Q: What does r2SCAN give for O₃ScTi (R3̄) (remark: the magnetic order is undecided)?
A: The largest local moment is 0.61 Bohr magnetons, the magnetisation μ0M is 0.21 T and the min(E_non-FM) − EFM is 1 meV per magnetic atom.

Q: What does r2SCAN give for CdN₃O₆Tl (R3)?
A: The net magnetization is 0.00 μB per atom.

Q: What does r2SCAN+D4 give for F₁₂N₂Sb₂Se₃ (P1)?
A: The net magnetization is 0.00 μB per atom.

Q: What does PBE give for Al₃Co₃FeNi (R3̄m)?
A: The net magnetization is 0.67 μB per atom.

Experimentally, CsBr (CsCl type, Pm-3m) has a band gap of 7.3 eV (mostly low-temperature values).
Q: What does HSEsol give for CsBr (cesium bromide) (Cmcm)?
A: The calculated electronic band gap is 5.45 eV.

Measurements on Cr (bcc, Im-3m) find a band gap of 0 eV (a metal, no gap).
Task: estimate the r2SCAN result for bcc chromium metal (no spin).
Answer: calculated electronic band gap 0.00 eV

Q: What does r2SCAN give for BaSrO2 (P4/mmm)?
A: The heat of formation is -2.84 eV per atom.

Q: What does r2SCAN+U give for BiCrO₆SrTc (R3)?
A: The calculated smallest direct gap is 1.97 eV.

Q: What does r2SCAN+rVV10 give for BaH₃O₅Sb (P1̄)?
A: The density is 5.09 g/cm³, the decomposition energy (negative if stable) is -4 meV/atom and the E_coh is 4.42 eV per atom.

Task: estimate the HSEsol result for ORb₂S₂Si (C2/m).
Answer: volume per atom 26.9 Å^3/atom

Task: estimate the r2SCAN result for La2Ni2I (P-6m2).
Answer: net magnetization 0.00 μB per atom

Q: What does r2SCAN+U give for AgF₇KV (Imma)?
A: The transport spin polarization for the optimal current direction is 0.0 %, the max. AM spin splitting is 0.00 eV and the mean altermagnetic spin-splitting energy ⟨ΔE⟩ is 0.000 eV.

Task: estimate the r2SCAN result for BaO₅SiSr₂ (I4/mcm).
Answer: K0 94 GPa

Task: estimate the rev-vdW-DF2 result for Tl2PbTe2 (R-3m).
Answer: net magnetization 0.00 μB per atom

Q: What does r2SCAN+rVV10 give for AsTe₅W₃ (C2/m)?
A: The density is 9.45 g/cm³, the decomposition energy (negative if stable) is 48 meV/atom, the E_coh is 4.59 eV per atom and the electronic DOS g(EF) is 0.31 per eV per atom.

Q: What does r2SCAN+rVV10 give for Ba₃La₂Sb₂Se₃ (R3m)?
A: The density is 5.44 g/cm³ and the E_coh is 4.88 eV per atom.